DFT results

According to optB88-vdW, neutral In on the Al site (In(Al)) in orthorhombic AlB2InP4 (Pmm2) (relative to the pure elements, supercell of 32 atoms) (remark: doubtful: it includes the strain energy of another functional's geometry) has a formation energy of 1.80 eV.

According to rVV10, monoclinic AlF2GaS2 (Pm) has a mh* (harmonic average over directions) of 1.858 m_e and an energy of mixing ΔE_mix (reference states: GaSF and AlSF, both in space group P3m1) of 1.042 meV per atom.

At the PBEsol+DMFT level, substitutional Pb on the Fe site (Pb(Fe)) (4-fold site) in orthorhombic B2Fe5Si (Fmmm) (substituted fraction x = 1/20) shows a largest persistent d-electron local moment in the paramagnet of 1.131 μB and a maximum short-time (τ = 0) d-shell moment of 2.001 μB.

At the LDA level, a neutral In monovacancy (V(In)) in orthorhombic AlInZnZr (Pmmm) (32-atom host supercell) shows a DOS within ~0.4 eV of EF of 0.312 states/eV per atom.

At the SG4 level, Ag substituting for Au in PtAuGa2 (P-3m1) (1 in 9) shows a DOS within ~0.4 eV of EF of 0.367 states/eV per atom.

At the PET-MAD-S 1.6 (machine-learned potential) level, tetragonal HfInIr2 (I4/mmm) shows a V/N of 16.9 A^3/atom.

According to GGA-PBEsol, substitutional Pt on the Ag site (Pt(Ag)) in tetragonal AgCuSi2Sr (I-4m2) (substituted fraction x = 1/5) has a DOS within ~0.4 eV of EF of 0.348 states/eV per atom.

At the r²SCAN level, a (10-10)-oriented surface of hexagonal GaHf2Mn3 (P6_3/mmc) (film 8.5 angstroms in thickness) shows a DOS within ~0.2 eV of EF of 0.784 states/eV per atom, a degree of spin polarisation around EF of -32.14 % and a largest local magnetic moment (spin contribution) of 4.019 μB.

At the r²SCAN level, a neutral Al vacancy (site 1 of 2) in Ba2Al3 (P-1) (30-atom cell) shows a DOS within ~0.4 eV of EF of 0.561 states/eV per atom.

At the r²SCAN level, substitutional Rh on the Co site (Rh(Co)) in tetragonal CoGaSc2 (P4/mmm) (substituted fraction x = 1/8) shows a unit-cell parameter a of 3.252 Å, a cell length c of 6.550 Å, an average nearest-neighbor distance at the 8-coordinate dopant site of 2.774 Å and a volumetric strain based on volume per atom of 0.352 %.

At the GGA-PBEsol level, tetragonal MnSn4Te5 (I4) (remark: not the ground state) shows a minimum optical phonon frequency ω_min at the Γ point (imaginary modes negative) of 41.30 1/cm.

At the LDA level, an isolated sheet of monoclinic S2Se4Sn3 (C2/m) (1 monolayer) shows a computed band gap of 0.80 eV.